At the r2SCAN+rVV10 on rescaled PBEsol geometries level, adsorbed atomic C on the (111) surface of Al [Fm-3m] (unreconstructed, with the B step (close-packed, with a triangular microfacet), on the vicinal (332) surface with terraces 13.1 Å wide, one C per 8.5 Å of step, with C at the step, bonded to 1 Al of the terrace, 1 Al of the step's edge and 2 Al of the step's foot) (remark: not checked against measurements; sensitive to the k-mesh) shows an energy relative to the most stable terrace site of -0.30 eV. At the RPBE on rescaled PBEsol geometries level, an atomic O adsorbate on the (110)-oriented surface of W [Im-3m] (unreconstructed vicinal (5 4 -1) surface, steps along [1-11], terrace width 11.6 Å, one O per 8.2 Å of step length, O at a step site, bound to 2 step-edge W) (remark: not checked against measurements) shows an energy relative to the most stable terrace site of -0.45 eV. According to DFT (PBEsol), an atomic Cl adsorbate on the (110)-oriented surface of RuAl [Pm-3m] (bulk-terminated stepped (5 4 -1) surface with steps along [1-11] and 10.9 Å wide terraces, Cl adsorbed at the terrace centre at one atom per 10.3 Å of step, bonded to 2 Ru and 1 Al of the terrace) (remark: not checked against measurements) has an energy relative to the most stable terrace site of 0.07 eV.